Crystal; Theory; Remark; Refractive index at 633 nm
amorphous In79Hf15Sn6 oxide; r2SCAN with HSE06's shift; a learned potential made the glass; 2.107
glassy In-Ga-Sn-Si-O (cation ratio In:Ga:Sn:Si = 34:29:27:10); r2SCAN with HSE06's shift; a learned potential made the glass; 1.983
glassy Si0.444N0.556:H (28 at.% H, ρ = 2.031 g/cm³); r2SCAN with HSE06's shift; "a learned potential made the glass; this method failed a lab check: refractive index"; 1.815
glassy In-Ga-Sn-Zn-O (cation ratio In:Ga:Sn:Zn = 72:12:9:7); r2SCAN with HSE06's shift; a learned potential made the glass; 2.105
glassy Zn-Ge-In-Sn-O (cation ratio Zn:Ge:In:Sn = 50:26:13:11); r2SCAN with HSE06's shift; a learned potential made the glass; 1.959
glassy In-Mg-O (cation ratio In:Mg = 90:10); r2SCAN with HSE06's shift; a learned potential made the glass; 2.108
amorphous In49Ga32Mg12Zn7 oxide; r2SCAN with HSE06's shift; a learned potential made the glass; 2.024
amorphous Zn49In35Ga16 oxide; r2SCAN with HSE06's shift; a learned potential made the glass; 2.101
glassy Sn-In-Hf-O (cation ratio Sn:In:Hf = 68:19:13); r2SCAN with HSE06's shift; a learned potential made the glass; 2.079
glassy Si0.493B0.288N0.219:H (27 at.% H, ρ = 2.413 g/cm³); r2SCAN with HSE06's shift; "a learned potential made the glass; this method failed a lab check: refractive index"; 3.083
glassy Zn-Sn-Si-Hf-O (cation ratio Zn:Sn:Si:Hf = 60:23:12:5); r2SCAN with HSE06's shift; a learned potential made the glass; 1.935
glassy Si-Ca-La-O (cation ratio Si:Ca:La = 54:35:11); r2SCAN with HSE06's shift; a learned potential made the glass; 1.677
glassy In-Hf-Si-Ge-O (cation ratio In:Hf:Si:Ge = 50:27:17:6); r2SCAN with HSE06's shift; a learned potential made the glass; 1.962
amorphous In45Sn32Ga23 oxide; r2SCAN with HSE06's shift; a learned potential made the glass; 2.058
glassy Sn-Zn-Mg-O (cation ratio Sn:Zn:Mg = 57:27:16); r2SCAN with HSE06's shift; a learned potential made the glass; 2.007
glassy Si0.738C0.263:H (20 at.% H, ρ = 2.345 g/cm³); r2SCAN with HSE06's shift; "a learned potential made the glass; this method failed a lab check: refractive index"; 3.264
glassy IGZO (In:Ga:Zn = 65:18:17); r2SCAN with HSE06's shift; a learned potential made the glass; 2.101
glassy (Al0.82La0.18)2O3; r2SCAN with HSE06's shift; a learned potential made the glass; 1.765
amorphous Zn44Sn34Mg22 oxide; r2SCAN with HSE06's shift; a learned potential made the glass; 1.986
glassy Si0.892N0.108:H (17 at.% H, ρ = 2.329 g/cm³); r2SCAN with HSE06's shift; "a learned potential made the glass; this method failed a lab check: refractive index"; 3.898
glassy (Al0.87La0.13)2O3; r2SCAN with HSE06's shift; a learned potential made the glass; 1.731
amorphous C37H34Si29 at 2.039 g/cm³; r2SCAN with HSE06's shift; "a learned potential made the glass; this method failed a lab check: refractive index"; 2.208
glassy Sn-Zn-Si-Ga-O (cation ratio Sn:Zn:Si:Ga = 37:25:20:18); r2SCAN with HSE06's shift; a learned potential made the glass; 1.892
glassy Si-P-La-Ca-O (cation ratio Si:P:La:Ca = 55:23:12:10); r2SCAN with HSE06's shift; a learned potential made the glass; 1.574